TaHf2Si2 in P4/mbm, (100)-oriented surface, film 13.6 angstroms in thickness by rMS-RPBEl => work function 3.8 eV